At the r2SCAN level, tetragonal FeCu5Al2 (space group No. 123) shows a unscreened plasma energy of free electrons of 6.72 eV, a least unscreened plasma energy over polarisations of 6.27 eV, a lowest plasmon of 17.10 eV, a plasmonic quality −ε1/ε2 at 633 nm of 0.89, a sunlight absorbed by an opaque piece of 30 % and a daylight through a 10 nm film of 33 %.
According to r2SCAN, orthorhombic Sc3Ag4Si4 (space group No. 71) has a unscreened plasma energy of free electrons of 3.55 eV, a least unscreened plasma energy over polarisations of 2.83 eV, a lowest plasmon of 13.90 eV, a sunlight absorbed by an opaque piece of 46 %, a daylight through a 10 nm film of 29 % and a width of hyperbolic range of 0.00 eV.
At the r2SCAN level, tetragonal LuTiSi (space group No. 129) shows a unscreened plasma energy of free electrons of 2.85 eV, a least unscreened plasma energy over polarisations of 1.77 eV, a lowest plasmon of 16.20 eV, a sunlight absorbed by an opaque piece of 50 %, a daylight through a 10 nm film of 23 % and a width of hyperbolic range of 0.00 eV.
At the r2SCAN level, rhombohedral Ba3Pd7Pt2 (space group No. 166) shows a unscreened plasma energy of free electrons of 1.86 eV, a least unscreened plasma energy over polarisations of 1.73 eV, a lowest plasmon of 23.87 eV, a sunlight absorbed by an opaque piece of 46 %, a daylight through a 10 nm film of 22 % and a width of hyperbolic range of 0.00 eV.
According to r2SCAN, hexagonal Hf4C2BiS (space group No. 187) has a unscreened plasma energy of free electrons of 4.56 eV, a least unscreened plasma energy over polarisations of 2.63 eV, a lowest plasmon of 19.83 eV, a plasmonic quality −ε1/ε2 at 633 nm of 0.22, a sunlight absorbed by an opaque piece of 42 % and a daylight through a 10 nm film of 29 %.
At the r2SCAN level, Sr2IrIn6 (space group P-3m1) shows a unscreened plasma energy of free electrons of 3.52 eV, a lowest plasmon of 11.52 eV, a plasmonic quality −ε1/ε2 at 633 nm of 0.62, a sunlight absorbed by an opaque piece of 34 %, a daylight through a 10 nm film of 28 % and a width of hyperbolic range of 0.00 eV.
According to r2SCAN, Ca4Rh7Bi6 (space group Im-3m) has a unscreened plasma energy of free electrons of 2.60 eV, a lowest plasmon of 14.02 eV, a plasmonic quality −ε1/ε2 at 633 nm of 0.28, a sunlight absorbed by an opaque piece of 42 %, a daylight through a 10 nm film of 28 % and a mean interband ε2 from 800 to 2500 nm of 38.
At the r2SCAN+rVV10 level, orthorhombic KAg3Br6 (space group No. 65) shows a unscreened plasma energy of free electrons of 1.56 eV, a least unscreened plasma energy over polarisations of 0.86 eV, a lowest plasmon of 1.45 eV, a width of clear window above plasmon of 0.00 eV, a sunlight absorbed by an opaque piece of 75 % and a daylight through a 10 nm film of 83 %.
According to r2SCAN, orthorhombic PdGa2Al (space group No. 63) has a unscreened plasma energy of free electrons of 5.86 eV, a least unscreened plasma energy over polarisations of 5.22 eV, a lowest plasmon of 15.41 eV, a plasmonic quality −ε1/ε2 at 633 nm of 0.04, a sunlight absorbed by an opaque piece of 33 % and a daylight through a 10 nm film of 11 %.
According to r2SCAN, hexagonal Nb4C2PS (space group No. 187) has a unscreened plasma energy of free electrons of 4.77 eV, a least unscreened plasma energy over polarisations of 3.65 eV, a lowest plasmon of 22.30 eV, a plasmonic quality −ε1/ε2 at 633 nm of 0.27, a sunlight absorbed by an opaque piece of 39 % and a daylight through a 10 nm film of 30 %.
At the r2SCAN level, FeRhGa2 (space group P4/mmm) shows a unscreened plasma energy of free electrons of 3.06 eV, a least unscreened plasma energy over polarisations of 2.89 eV, a lowest plasmon of 18.38 eV, a sunlight absorbed by an opaque piece of 46 %, a daylight through a 10 nm film of 24 % and a width of hyperbolic range of 0.00 eV.
At the r2SCAN level, orthorhombic LaAu5Ga2 (space group No. 71) shows a unscreened plasma energy of free electrons of 4.68 eV, a least unscreened plasma energy over polarisations of 4.24 eV, a lowest plasmon of 10.94 eV, a plasmonic quality −ε1/ε2 at 633 nm of 0.72, a sunlight absorbed by an opaque piece of 34 % and a daylight through a 10 nm film of 29 %.
At the r2SCAN level, Sc2MgAu2Zn2Al (space group P-4m2) shows a unscreened plasma energy of free electrons of 4.83 eV, a least unscreened plasma energy over polarisations of 4.59 eV, a lowest plasmon of 13.16 eV, a plasmonic quality −ε1/ε2 at 633 nm of 0.35, a sunlight absorbed by an opaque piece of 42 % and a daylight through a 10 nm film of 33 %.
According to r2SCAN, Rh2IrPt (space group Pmmm) has a unscreened plasma energy of free electrons of 7.96 eV, a least unscreened plasma energy over polarisations of 7.20 eV, a plasmonic quality −ε1/ε2 at 633 nm of 1.0, a sunlight absorbed by an opaque piece of 17 %, a daylight through a 10 nm film of 10 % and a width of hyperbolic range of 0.00 eV.
At the r2SCAN level, tetragonal Pt5SiSb (space group No. 123) shows a unscreened plasma energy of free electrons of 3.78 eV, a least unscreened plasma energy over polarisations of 3.39 eV, a lowest plasmon of 20.44 eV, a sunlight absorbed by an opaque piece of 41 %, a daylight through a 10 nm film of 15 % and a width of hyperbolic range of 0.00 eV.
According to r2SCAN, tetragonal LaRuIrP2 (space group No. 129) has a unscreened plasma energy of free electrons of 3.67 eV, a least unscreened plasma energy over polarisations of 2.21 eV, a lowest plasmon of 18.51 eV, a sunlight absorbed by an opaque piece of 51 %, a daylight through a 10 nm film of 31 % and a width of hyperbolic range of 0.00 eV.
According to r2SCAN+rVV10, monoclinic La4AsNSe2 (space group No. 10) has a unscreened plasma energy of free electrons of 3.08 eV, a least unscreened plasma energy over polarisations of 2.89 eV, a lowest plasmon of 11.50 eV, a sunlight absorbed by an opaque piece of 65 %, a daylight through a 10 nm film of 74 % and a width of hyperbolic range of 0.00 eV.
At the r2SCAN level, hexagonal Zr6InSn (space group No. 187) shows a unscreened plasma energy of free electrons of 2.59 eV, a least unscreened plasma energy over polarisations of 2.03 eV, a lowest plasmon of 16.49 eV, a sunlight absorbed by an opaque piece of 40 %, a daylight through a 10 nm film of 22 % and a width of hyperbolic range of 0.00 eV.
According to r2SCAN, Sc6CuAs2 (space group P-62m) has a unscreened plasma energy of free electrons of 2.25 eV, a least unscreened plasma energy over polarisations of 1.60 eV, a lowest plasmon of 15.43 eV, a sunlight absorbed by an opaque piece of 53 %, a daylight through a 10 nm film of 38 % and a width of hyperbolic range of 0.00 eV.
At the r2SCAN level, hexagonal PdNb4S8 (space group No. 194) shows a unscreened plasma energy of free electrons of 2.03 eV, a least unscreened plasma energy over polarisations of 1.96 eV, a lowest plasmon of 21.25 eV, a sunlight absorbed by an opaque piece of 62 %, a daylight through a 10 nm film of 45 % and a width of hyperbolic range of 0.00 eV.
According to r2SCAN, orthorhombic La3Au2Zn2Si4 (space group No. 71) has a unscreened plasma energy of free electrons of 2.91 eV, a least unscreened plasma energy over polarisations of 1.96 eV, a lowest plasmon of 13.83 eV, a sunlight absorbed by an opaque piece of 49 %, a daylight through a 10 nm film of 22 % and a width of hyperbolic range of 0.00 eV.
At the r2SCAN level, Sc2Ir2Ga3Ge (space group Cm) shows a unscreened plasma energy of free electrons of 4.33 eV, a least unscreened plasma energy over polarisations of 3.65 eV, a lowest plasmon of 17.97 eV, a plasmonic quality −ε1/ε2 at 633 nm of 0.15, a sunlight absorbed by an opaque piece of 44 % and a daylight through a 10 nm film of 30 %.
At the r2SCAN level, monoclinic Ba3Mg7Ga4 (space group No. 12) shows a unscreened plasma energy of free electrons of 2.78 eV, a least unscreened plasma energy over polarisations of 2.35 eV, a lowest plasmon of 10.94 eV, a plasmonic quality −ε1/ε2 at 633 nm of 0.35, a sunlight absorbed by an opaque piece of 39 % and a daylight through a 10 nm film of 28 %.
At the r2SCAN level, rhombohedral La2NSe (space group No. 160) shows a unscreened plasma energy of free electrons of 1.72 eV, a least unscreened plasma energy over polarisations of 1.30 eV, a lowest plasmon of 0.53 eV, an interband onset of 0.81 eV, a width of clear window above plasmon of 0.28 eV and a sunlight absorbed by an opaque piece of 71 %.
At the r2SCAN+rVV10 level, Sr3CaY3Se8 (space group R-3m) shows a unscreened plasma energy of free electrons of 2.42 eV, a least unscreened plasma energy over polarisations of 2.33 eV, a lowest plasmon of 0.97 eV, a width of clear window above plasmon of 0.14 eV, a sunlight absorbed by an opaque piece of 79 % and a daylight through a 10 nm film of 91 %.
At the r2SCAN level, RuIrGa2 (space group Fm-3m) shows a unscreened plasma energy of free electrons of 6.66 eV, a lowest plasmon of 19.79 eV, a sunlight absorbed by an opaque piece of 44 %, a daylight through a 10 nm film of 35 % and a mean interband ε2 from 800 to 2500 nm of 7.4.
At the r2SCAN level, tetragonal La3Mg2Zn (space group No. 123) shows a unscreened plasma energy of free electrons of 3.02 eV, a lowest plasmon of 4.84 eV, a width of clear window above plasmon of 0.00 eV, a plasmonic quality −ε1/ε2 at 633 nm of 0.30, a sunlight absorbed by an opaque piece of 38 % and a daylight through a 10 nm film of 25 %.
According to r2SCAN, tetragonal ScZrAs (space group No. 129) has a unscreened plasma energy of free electrons of 3.58 eV, a least unscreened plasma energy over polarisations of 2.13 eV, a lowest plasmon of 17.37 eV, a sunlight absorbed by an opaque piece of 50 %, a daylight through a 10 nm film of 37 % and a width of hyperbolic range of 0.00 eV.
According to r2SCAN+rVV10, orthorhombic Y3BiSb2 (space group No. 71) has a unscreened plasma energy of free electrons of 2.21 eV, a lowest plasmon of 14.92 eV, a sunlight absorbed by an opaque piece of 60 %, a daylight through a 10 nm film of 34 %, a width of hyperbolic range of 0.00 eV and a mean interband ε2 from 800 to 2500 nm of 8.3.
At the r2SCAN level, Hf3Zr7Ga3Sb3 (space group P-62m) shows a unscreened plasma energy of free electrons of 2.44 eV, a least unscreened plasma energy over polarisations of 2.12 eV, a lowest plasmon of 17.17 eV, a sunlight absorbed by an opaque piece of 47 %, a daylight through a 10 nm film of 22 % and a width of hyperbolic range of 0.00 eV.
At the r2SCAN+rVV10 level, rhombohedral Ca2IrZn (space group No. 160) shows a unscreened plasma energy of free electrons of 4.13 eV, a least unscreened plasma energy over polarisations of 4.01 eV, a lowest plasmon of 7.30 eV, a plasmonic quality −ε1/ε2 at 633 nm of 0.19, a sunlight absorbed by an opaque piece of 44 % and a daylight through a 10 nm film of 32 %.
According to r2SCAN, orthorhombic SrLa3Al2 (space group No. 26) has a unscreened plasma energy of free electrons of 1.92 eV, a least unscreened plasma energy over polarisations of 1.71 eV, a lowest plasmon of 11.40 eV, a plasmonic quality −ε1/ε2 at 633 nm of 0.17, a sunlight absorbed by an opaque piece of 41 % and a daylight through a 10 nm film of 22 %.